DFT results

At the DFT-PBEsol level, SnCSi2O8 in C2 shows a mean electron effective mass of 0.68 electron masses.

At the DFT (r2SCAN) level, Ga5Al3Te8 in P3m1 shows a mean electron effective mass of 0.32 electron masses.

According to DFT (LDA), cubic perovskite CaHfO3 has a mean electron effective mass of 0.49 electron masses.

At the DFT-PBE level, HfZrTi2O8 in C222 (+4.5% biaxial strain in the (001) plane, other dimensions held) (remark: doubtful) shows a mean electron effective mass of 0.97 electron masses.